Computed values

Calculations on the etch step *MoOF + *F → MoOF2(g) (the Mo is an adatom, and takes F from the terrace) on Mo(110) with a terrace F density of 0.9 per nm² (1.12 nm² supercell) with r2SCAN+rVV10 (remark: not checked against measurements; the open-shell product is less sure) yield a reaction energy including product desorption of 5.12 eV and a product desorption energy of 4.59 eV.
With r2SCAN+rVV10//rev-vdW-DF2, we obtain for the reaction BH2OC(CH3)(CHC(CH3)(O))* → acac* + BH2* on Ru(0001) (acac: acetylacetonate) (remark: not checked against measurements) a reaction energy with each species adsorbed separately of 0.39 eV.
Calculations on the reaction CHC(CF3)O* → CC(CF3)O* + H* on Rh(111) with r2SCAN+rVV10//rev-vdW-DF2 (remark: not checked against measurements; the slab's lower magnetic state isn't used) yield a reaction energy with each species adsorbed separately of -0.11 eV.
Calculations on the reaction O-H* + HfCp2Cl2 → O-Hf(C5H5)2Cl* + HCl (HfCp2Cl2 = dichlorobis(cyclopentadienyl)hafnium) at a full inhibitor layer of bis(dimethylamino)dimethylsilane (bound by SiMe2(NMe2)2 + H* → SiC4H12N* + C2H7N; 2.1 per nm²) on amorphous SiO2 film surface with an areal OH density of 4.1/nm² (surface cell area 1.45 nm²) with rev-vdW-DF2//r2SCAN+rVV10 (remark: not checked against measurements; one patch of a glass that a learned potential made; the slab has a lower form) yield a ΔE_r for forming the adsorbed products from the non-interacting reactants of 1.06 eV and a reaction energy from the separated reactants to the separated products of 1.22 eV.